DFT results

Ti3Cu4/zinc sulfide (110) stack by r2SCAN meta-GGA => interface energy per unit area -0.87 J/m^2
ruthenium dioxide/boron phosphide (001) stack by r2SCAN meta-GGA => interface energy per unit area -1.61 J/m^2
thallium/AlGaSb2(110) stack by r2SCAN meta-GGA => interface energy per unit area 0.52 J/m^2
Hf2Ga3/3C-SiC(110) stack by r2SCAN meta-GGA => interface energy per unit area 2.07 J/m^2
ZrNi2Ga/4H-SiC(000-1) stack by r2SCAN meta-GGA => interface energy per unit area 1.51 J/m^2
LaC2 on ZnO(000-1) by r2SCAN meta-GGA => interface energy per unit area -3.45 J/m^2
titanium hydride/germanium(001) stack by r2SCAN meta-GGA => interface energy per unit area 1.09 J/m^2
Ni4B3/4H-SiC(0001) stack by r2SCAN meta-GGA => interface energy per unit area 1.76 J/m^2